First-principles data

* amorphous InGaZnO4 of low density (5.24 g/cm³), Zn atom (bonded to 4 O; 3.00 Å from the defect) at an O vacancy holding two H (charge +2; as one H on metal and a hydroxyl; the missing O was bonded to 2 In and 2 Zn; nearest metals Zn at 1.9 Å, Zn at 2.0 Å, In at 2.3 Å, In at 2.7 Å and Ga at 3.5 Å): HSE06 on r²SCAN geometries (remark: such values missed their lab check; a learned potential made the glass) ⁶⁷Zn quadrupolar coupling constant C_Q 33.5 MHz